Calculated properties

BEEF-vdW predicts that Ti2HfSnS8 (P-1) (remark: doubtful: it includes the strain energy of another functional's geometry) has an energy of mixing ΔE_mix (reference states: TiSnS4 and TiHfS4, both in space group C2/m) of 14.98 meV per atom.